First-principles data

Compound & Space group & Case & Theory & Average volume per atom [Å³ per atom] \\
\hline
manganese aluminum lead silicide (Mn₂Al₂PbSi) & P4mm, #99 & AFM, alternating (100) planes & DFT-LDA & 15.4 \\